{"formula": "Hf₀.₅Zr₀.₅O₂/SiO₂ on a (001)-oriented silicon substrate", "case": "model's 9 Zr atoms bonded to six O in the amorphous Hf0.5Zr0.5O2 in a stack", "xc": "PBEsol on HSE06 geometries", "remark": "atoms' shifts narrowly missed their lab check; one small model of the interface", "mean initial-state Zr 3d binding energy shift relative to the average in the amorphous Hf₀.₅Zr₀.₅O₂ interior [eV]": -0.11, "min ΔEB(Zr 3d, initial state) relative to the amorphous Hf₀.₅Zr₀.₅O₂ interior mean [eV]": -0.44, "highest initial-state Zr 3d binding energy shift with respect to the average inside the a-Hf₀.₅Zr₀.₅O₂ [eV]": 0.17}